We ran HSE06 on Zn substituting for Al in TaIrCoAl (R3m) (1 in 8) (remark: doubtful: it includes the strain energy of another functional's geometry) and found that its ΔE_sub is 1.78 eV.